{"formula": "bare TiN(100)", "case": "ordered monolayer of the phosphonic acid C12H24F3O3P (R-PO(OH)2 → RPO3H* + ½ H2, R = 12,12,12-trifluorododecyl), 3.2 molecules per nm², 2 per cell", "xc": "r2SCAN+rVV10 on rev-vdW-DF2 geometries", "remark": "not checked against measurements", "reaction energy per molecule (from the uncoated surface and the gas, negative if favourable) [eV]": -4.31, "work function of the uncoated surface [eV]": 2.79}